Calculated properties

1. cubic BeSe (F-43m, #216), in shear on (111) along [1-10], other stresses relaxed: r2SCAN meta-GGA length of the most stretched Be–Se bond at 17.5% shear strain 2.274 angstrom, length of the most stretched Be–Se bond at 21% shear strain 2.289 angstrom, length of the most stretched Be–Se bond at 24.5% shear strain 2.306 angstrom, length of the most stretched Be–Se bond at 28% shear strain 2.327 angstrom, length of the most stretched Be–Se bond at 31.5% shear strain 2.351 angstrom, length of the most stretched Be–Se bond at 35% shear strain 2.383 angstrom